Calculated properties

Task: estimate the r2SCAN+rVV10 result for the reaction HfCl4 → HfCl3* + Cl* at a full inhibitor layer of aniline (bound by aniline → aniline*; 1.8 per nm²) on bare Pt(111) (1.67 nm² cell).
Answer: transition-state Bader charge of the reacting Hf atom 2.27 e and transition-state Bader charge of the reacting Cl atom -0.57 e

Q: What does transition-state theory on RPBE with r2SCAN+rVV10's prefactor give for an isolated Cu adatom at an Al-alloyed B-type step edge on Cu(111) (Al in alternate edge sites) (remark: the same calculation in r2SCAN+rVV10 missed its lab check on barriers; the added element's arrangement is assumed)?
A: The step-edge diffusion hop rate per path along the lower side of the step at 25 °C is 6.4e+06 s⁻¹, the step-edge diffusion hop rate per path along the lower side of the step at 100 °C is 8.5e+07 s⁻¹, the step-edge diffusion hop rate per path along the lower side of the step at 250 °C is 1.6e+09 s⁻¹ and the step-edge diffusion hop rate per path along the lower side of the step at 400 °C is 8.3e+09 s⁻¹.

Q: What does r2SCAN+rVV10 give for an unsupported (111) nanosheet comprising 5 cationic layers of orthorhombic Pca21-ZrO₂ (polar axis c, 1×2 cell, with 3 × (OH⁻ added on the positive face and H⁺ added on the negative face) per 92 Å² cell) (remark: not checked against measurements)?
A: The expansion (+) or contraction (−) of the 1–2 cation layer spacing relative to bulk (numbering starts at the face the polarization points toward) is -1.0 %, the expansion (+) or contraction (−) of the 2–3 cation layer spacing relative to bulk (numbering starts at the face the polarization points toward) is -1.2 %, the expansion (+) or contraction (−) of the 3–4 cation layer spacing relative to bulk (numbering starts at the face the polarization points toward) is -0.4 % and the expansion (+) or contraction (−) of the 4–5 cation layer spacing relative to bulk (numbering starts at the face the polarization points toward) is -0.4 %.

Task: estimate the rev-vdW-DF2//r2SCAN+rVV10 result for the etch step (*Ge)2(*SiH)GeH + HCl(g) → (*Ge)2GeHCl + *SiH2 (HCl breaking the Ge-Si dimer bond) on Si0.5Ge0.5(100)-(2×1), with one H on each dimer atom (1.22 nm² cell) (remark: not checked against measurements; one random arrangement of the alloy).
Answer: initial-state adsorption energy E_ads (negative values indicate binding) -0.13 eV and energy of reaction, separated reactants to product -0.68 eV

Task: estimate the r2SCAN+rVV10 result for H2 adsorbed on a full inhibitor layer of acetylacetone (enol) (bound by Hacac → C5H7O2* + ½ H2; 3.3 per nm²) on Mo (110), bare (1.54 nm² cell).
Answer: nearest molecule-to-surface H-H distance 2.52 Å and net Bader charge on the adsorbed molecule 0.00 e

Task: estimate the optB88-vdW//r2SCAN+rVV10 result for the reaction [CH3O3S]* + Ru(EtCp)2 → EtCp* + [CH3O3S]Ru(EtCp) (Ru(EtCp)2 = bis(ethylcyclopentadienyl)ruthenium) at a full inhibitor layer of methanesulfonic acid (bound by MeSO3H + OH* → CH3SO3* + H2O; 0.7 per nm²) on methylated amorphous SiO2 (a model of SiOCH), with 2.8 Si-CH3 and 1.4 OH per nm² (1.45 nm² cell) (remark: not checked against measurements; one patch of a glass that a learned potential made; the slab may have a lower form).
Answer: reaction energy with the products still adsorbed, referenced to the separated reactants 1.65 eV and E(separated products) − E(separated reactants) 2.30 eV

Q: What does transition-state theory on ωB97M-V//r2SCAN+rVV10 give for the reaction [C2H2N3]* + Mo(CO)6 → [C2H2N3]Mo(CO)5* + CO at a full inhibitor layer of 1,2,4-triazole (bound by triazole + OH* → C2H2N3* + H2O; 2.7 per nm²), less one molecule per cell, on a-Al₂O₃ (7.2 OH/nm²) (1.11 nm² cell, gas at 10 Pa) (remark: not checked against measurements; an unconfirmed saddle; one patch of a glass that a learned potential made; the slab has a lower form; with estimated vibrations)?
A: The log10 of the rate constant from the adsorbed state in s⁻¹ at 250 °C is -1.1.

Q: What does r2SCAN+rVV10 give for the antipolar Pbca phase of HfO₂ with 37.5% Ce substitution on the cation sublattice (stress-free, one quasi-random Hf20Ce12O64 cell)?
A: The shortest edge length of the pseudo-cubic unit cell is 5.194 Å, the intermediate pseudocubic lattice parameter is 5.208 Å and the longest pseudocubic lattice parameter is 5.328 Å.

Q: What does r2SCAN with semicore states give for a Zn atom (bonded to 3 O at 1.90 to 1.92 Å) in amorphous In-Ga-Zn-O (In:Ga:Zn = 4:1:1) (defect-free, quenched sample 2) (remark: such values missed their lab check; a learned potential made the glass)?
A: The electric quadrupole interaction constant C_Q(⁶⁷Zn) is 53.0 MHz.

Task: estimate the LAK result for barium monosilicide (Cmcm, no. 63) (r2SCAN structure, axes c < a < b).
Answer: areal ballistic conductance for transport normal to the (111) plane 0.0914 ×10¹⁵ S/m²

Task: estimate the DFT-r2SCAN result for an O vacancy with added 2 H near the interface of SiO2 on the polar faces of 4H-SiC (0.9 Å into the amorphous SiO2 from interface 1, the Si face, (0001), of 4H-SiC against SiO2) (remark: one site in one model; a metastable level in HSE06; the passivant doesn't stay bonded at the defect; the same calculation in HSE06 missed its lab check).
Answer: E(+2/+1) − EV in terms of the 4H-SiC valence band edge 1.99 eV

Task: estimate the CCSD(T)//ωB97X-D3(BJ) result for the gas-phase dissociation MoH(CO)3 → MoH(CO)2 + CO (remark: not checked against measurements).
Answer: D_0 1.39 eV

Q: What does RPBE give for hcp-Zr symmetric tilt GB, GB plane (112̄8), tilt axis [11̄00] (remark: the same calculation in r2SCAN missed its lab check; may depend on the cell's size; the boundary is a wide layer)?
A: The EGB is 0.628 J/m2.

Task: estimate the r2SCAN on r2SCAN+rVV10 geometries result for a free-standing (100) film of 8 cation layers cut from tetragonal (P42/nmc) HfO2 (indexed on a 3.6 × 3.6 × 5.2 Å cell, with 1 HF taken up on each face per 37 Å² cell) (remark: not checked against measurements; it may have no barrier to the lower form; rough, as the bare film leaves this phase; only metastable).
Answer: binding energy per adsorbed HF relative to the pristine film (negative for favorable binding) -2.009 eV

Task: estimate the r2SCAN+rVV10 result for perovskite SrTiO3 with 1 N for O and 1 F for O in 8 formula units (lowest arrangement found, stress-free, space group P1, pseudocubic axes a ≤ b ≤ c) (remark: not checked against measurements; functionals disagree on how polar it is; the cell is polar, so this may be a frozen ferroelectric's response; its symmetry isn't settled; omits the quantum motion that keeps real SrTiO3 non-polar; includes local shifts around the defects).
Answer: ionic polarization calculated from formal charges 9.3 μC/cm²

Task: estimate the RPBE//rev-vdW-DF2 result for cyclo[CH(O)CHCHCHCHCH]_ad + O_ad → cyclo[CCHCH(O)CHCHCH]_ad + OH_ad on the (101̄5) surface of Ru (remark: not checked against measurements).
Answer: reaction energy for separately adsorbed reactants and products 0.61 eV

Task: estimate the DFT-PBEsol result for wz-GaN:Be,Si with 25% Be and 25% Si as percentages of all cation sites (stress-free, one quasi-random Ga24Be12Si12N48 cell) (remark: not checked against measurements).
Answer: low-frequency dielectric constant for E ⊥ c, clamped cell 10.36 and static dielectric constant along c at fixed strain 11.24

Q: What does r2SCAN with half a core hole give for an O atom (neighbours Ga at 1.96 Å (which has 4 O), In at 2.12 Å (5 O), Zn at 2.13 Å (4 O), In at 2.16 Å (5 O)) in amorphous In-Ga-Zn-O (In:Ga:Zn = 2:1:1) (defect-free, quenched sample 2, 1 eV broadening, energy scale calibrated to ZnO's measured peak) (remark: such values missed their lab check; a learned potential made the glass)?
A: The oxygen K-edge XAS onset (0.25 Mb cross-section threshold) is 531.88 eV, the O K-edge XAS intensity-weighted average energy (IWAE, 528–548 eV) is 538.78 eV, the oxygen K-edge absorption peak energy (1st of 4 peaks) is 533.9 eV, the position of the 2nd of 4 oxygen K-edge absorption peaks is 537.1 eV, the energy of the 3rd of 4 peaks in the O K-edge XAS spectrum is 538.7 eV and the O K-edge XANES peak energy (peak 4 of 4) is 544.2 eV.

Task: estimate the r2SCAN with HSE06 band edges result for Sn on Si's site in β-MoSi2 (P6222) (in the growth that favours it most, with chemical potentials relative to the elements of 0 eV for Sn and -0.49 eV for Si) (remark: an unsure finite-size correction; not checked against measurements).
Answer: charge-state 0 formation energy (EF at the VB maximum) 1.72 eV and E_form (EF at midgap) 1.72 eV

Q: What does DFT-r2SCAN give for interstitial Cr in FeSi-type RuSi (P213)?
A: The chromium Bader net charge at a total defect charge of +4 is 0.18 e and the chromium Bader net charge at a total defect charge of +3 is 0.31 e.

Q: What does PBEsol (partly with r2SCAN force constants) + T-matrix and Boltzmann transport give for W on Ga's site in zinc-blende GaAs (F-43m) (charge +1, 2 unpaired electrons, no free-carrier scattering, 1e20 defects/cm³, 300 K, relaxation-time approximation) (remark: the same calculation in r2SCAN missed its lab check on dopants that give free carriers; the defect's scattering is probably a little low; leaves out scattering by the defect's spin or reorientation)?
A: The frequency below which phonons carry 50% of the heat is 1.3 THz and the phonon mean free path ℓ at which the normalised accumulated κ is 50% is 190 nm.

Task: estimate the rev-vdW-DF2 result for NH₂ on NiSi(111) with mixed Ni/Si termination (1.16 nm² cell) (remark: not checked against measurements; the surface itself rearranges).
Answer: ΔEf per adsorbate at 12.1 nm^-2 vs. NH₃(g) and H₂(g), mean -0.39 eV

Q: What does DFT-r2SCAN give for substitutional Ru at the Rh site of the Σ5 (310)[001] symmetric tilt grain boundary in CsCl-type RhAl (one solute atom per 0.84 nm²) (remark: not checked against measurements)?
A: The energy change on moving the solute from a substitutional site in bulk RhAl to the most stable segregation site is 0.16 eV.

Q: What does RPBE give for Ru at an Al site of the [11̄0] Σ9 (221) symmetric tilt grain boundary in RuAl with the CsCl structure (one antisite atom per 0.80 nm²) (remark: not checked against measurements)?
A: The Rice-Wang Δ(2γ_int) per antisite atom, negative if embrittling, with the antisite atom at its most stable site on either fracture surface is 0.18 eV.

Task: estimate the r2SCAN+rVV10 result for the reaction SiH3* → SiH* + H2(g) (elimination from an adsorbed fragment; the group's H leaves with one of its own H atoms) at two bonded surface atoms (Si-SiH3 and Si-H) on otherwise H-covered Si(110) (1.25 nm² cell).
Answer: change in zero-point energy on reaction to the separated products -0.18 eV

Q: What does DFT-r2SCAN give for an O atom (bonded to 2 In and 2 Zn; 2.70 Å from the defect) at an O vacancy (charge 0; the missing O was bonded to 3 In and 1 Zn; nearest metals In at 1.7 Å, Zn at 1.7 Å, In at 2.3 Å, In at 2.6 Å and Ga at 3.6 Å) in InGaZnO₄ (amorphous) (remark: such values missed their lab check; a learned potential made the glass; the sign means little, as η is near 1)?
A: The C_Q (e²qQ/h) of ¹⁷O is 2.18 MHz and the quadrupolar asymmetry parameter ηQ is 0.90.

Task: estimate the transition-state theory on optB88-vdW//r2SCAN+rVV10 result for tricarbonyl(trimethylenemethane)ruthenium adsorbed on a full inhibitor layer of acetic acid (bound by AcOH + OH* → C2H3O2* + H2O; 4.1 per nm²), less one molecule per cell, on a-TiO₂ (4.1 OH/nm²) (1.46 nm² cell, gas at 10 Pa) (remark: not checked against measurements; one patch of a glass that a learned potential made; with estimated vibrations).
Answer: base-10 logarithm of the equilibrium fractional coverage of the intact adsorbate at 250 °C, without reactions -5.1

Q: What does DFT-HSE06 give for the Cu interstitial (Cuᵢ) in zinc-blende aluminum arsenide (in the lowest form on its migration path) (remark: not checked against measurements)?
A: The relaxation volume at charge +1, Fermi level at the top of the valence band is 6.3 Å³ and the ΔV_rel (q = +1, EF = EC) is 2.9 Å³.

Q: What does BEEF-vdW on rescaled rev-vdW-DF2 geometries give for Nb-substituted NiSi₂(111) (Si-terminated, one Si → Nb, site depth 3.0 Å) (remark: the same calculation in rev-vdW-DF2 missed its lab check on pure metals)?
A: The Nb_Si defect formation energy with chemical potentials from solid Nb and solid Si is 0.44 eV and the energy change on moving the impurity to this site from an equivalent site 4.6 Å below the surface is -0.22 eV.

Q: What does transition-state theory on r2SCAN+rVV10 give for tetrakis(dimethylamido)hafnium adsorbed on a full inhibitor layer of 1,2-ethanedithiol (bound by ethanedithiol → C2H4* + 2 S* + H2; 2.0 per nm²) on bare W(110) (1.48 nm² cell) (remark: not checked against measurements; the inhibitors move aside, over an unknown barrier; with estimated vibrations)?
A: The Arrhenius desorption activation energy of the intact molecule at 250 °C is 1.17 eV, the log10 of the prefactor of molecular desorption in s⁻¹ at 250 °C is 23.7, the log10 k_des (k_des in s⁻¹) for desorption of the intact molecule at 150 °C is 9.7 and the log10 k_des (k_des in s⁻¹) for desorption of the intact molecule at 250 °C is 12.4.

Q: What does harmonic transition-state theory on RPBE//rev-vdW-DF2 give for the Langmuir–Hinshelwood reaction between Mo(NH)F* and H* giving Mo(NH)* and HF* on Mo/N-terminated beta-Mo₂N(001) (remark: the barrier may be far too high, as the path may not begin at the reactant's lowest pose)?
A: The base-10 logarithm of the per-site forward rate constant in s⁻¹ at 200 °C and unit coverages is -13.6, the base-10 logarithm of the per-site forward rate constant in s⁻¹ at 300 °C and unit coverages is -8.8 and the base-10 logarithm of the per-site forward rate constant in s⁻¹ at 400 °C and unit coverages is -5.4.

Task: estimate the ωB97M-V//r2SCAN+rVV10 result for the reaction Ru(tmm)(CO)3 → Ru(tmm)(CO)2* + CO (Ru(tmm)(CO)3 = tricarbonyl(trimethylenemethane)ruthenium) at a full inhibitor layer of benzotriazole (bound by benzotriazole + NH2* → C6H4N3* + NH3; 3.4 per nm²) on a-Si₃N₄ with an areal density of 4.3 per nm² for NH₂ and 4.3 per nm² for NH (1.16 nm² cell) (remark: not checked against measurements; from a constrained structure, not a true saddle; its edge-sharing tetrahedra may be unusually reactive; one patch of a glass that a learned potential made; the slab has a lower form).
Answer: ΔE‡ relative to the separated reactants 2.63 eV, activation energy from the adsorbed state 3.32 eV and transition-state destabilization by the inhibitor (positive if raised), inhibited minus uninhibited surface at their respective best sites 1.78 eV